Calculations on the reaction N-H* + MoCl5 → N-MoCl4* + HCl (first ligand exchange) on β-Si3N4(0001) terminated with 6.0 NH2 and 6.0 NH groups per nm² (cell cross-section 1.50 nm² parallel to the surface) with r²SCAN+rVV10 (remark: this method missed its lab check on barriers; a lower path may exist; includes a rearrangement after desorption) yield an overall energy barrier including desorption (largest rise from any state to a later one) of 0.42 eV.